| formula | case | method | remark | electron affinity [eV] |
|---|---|---|---|---|
| SnCdSSe | two-dimensional crystal, isotropic in-plane strain of +0.8% | DFT-PBEsol | - | 3.75 |
| phosphorus triiodide | two-dimensional crystal | PW91 | - | 3.78 |
| cadmium iodide | two-dimensional crystal | DFT (r2SCAN) | - | 3.77 |
| BiSbSe2Te | two-dimensional crystal, isotropic in-plane strain of +1.5% | HSE06@PBE | - | 4.65 |
| silicon phosphide | two-dimensional crystal | DFT (LDA) | - | 4.23 |
| SrPbPCl | two-dimensional crystal | DFT-PBEsol | doubtful | 4.45 |
| molybdenum diselenide | two-dimensional crystal, uniaxial ε = +1% along the shortest lattice translation | DFT-PBE | - | 3.95 |
| germanium monosulfide | two-dimensional crystal, isotropic in-plane strain of +0.75% | DFT (r2SCAN) | - | 3.26 |
| BiSbSTe2 | sheet | PBE+SOC | doubtful | 5.42 |
| PtSSe | two-dimensional crystal, isotropic in-plane strain of +1% | DFT-PBEsol | doubtful | 4.89 |
| In4TeS3 | sheet | DFT-PBE | doubtful | 3.83 |
| GeBiSbTe4 | sheet | hybrid DFT (HSE06) | doubtful | 4.33 |
| Bi2InSbTe6 | two-dimensional crystal | DFT-PBEsol | doubtful | 4.63 |
| Ga6TeSe2S3 | two-dimensional crystal, uniaxial ε = +0.8% along the shortest lattice translation | optB88-vdW | doubtful | 4.16 |
| Si2AsP | sheet | hybrid DFT (HSE06) | doubtful | 3.66 |
| WMoO4 | sheet | DFT (LDA) | - | 6.01 |
| tin diselenide | two-dimensional crystal | PBE0@PBE | - | 4.71 |
| ordered Sn0.5Ge0.5Se | two-dimensional crystal | DFT-PBE | doubtful | 3.36 |
| Sn2ZrS6 | two-dimensional crystal | DFT (r2SCAN) | - | 5.89 |
| ordered W0.5Mo0.5O3 | two-dimensional crystal, isotropic in-plane strain of -1.5% | hybrid DFT (HSE06) | doubtful | 7.87 |
| PbPS3 | two-dimensional crystal | DFT (LDA) | - | 4.19 |
| Sn3Se5S | two-dimensional crystal | DFT (LDA) | - | 5.56 |
| ordered Sn0.5Ge0.5O2 | two-dimensional crystal, uniaxial ε = +0.8% along the shortest lattice translation | DFT-PBE | - | 5.71 |
| NbOBrI | two-dimensional crystal | PBE0@PBE | - | 3.92 |
| ordered Sb2Se1.5Te1.5 | two-dimensional crystal, isotropic in-plane strain of -3% | DFT (LDA) | - | 4.49 |
| ordered AlSe0.5S0.5 | two-dimensional crystal | DFT (r2SCAN) | - | 3.84 |
| magnesium oxide | two-dimensional crystal | DFT (LDA) | - | 1.67 |
| ordered MoS0.5Se1.5 | two-dimensional crystal, isotropic in-plane strain of +0.8% | DFT-PBEsol | doubtful | 4.17 |
| PbZnSe2 | two-dimensional crystal, isotropic in-plane strain of +3% | DFT (LDA) | doubtful | 5.83 |
| gallium selenide | two-dimensional crystal, isotropic in-plane strain of +2% | hybrid DFT (HSE06) | - | 3.69 |
| AgP2BiTe6 | two-dimensional crystal | DFT (r2SCAN) | doubtful | 4.53 |
| ordered MgI0.5Br1.5 | two-dimensional crystal | DFT (r2SCAN) | doubtful | 2.80 |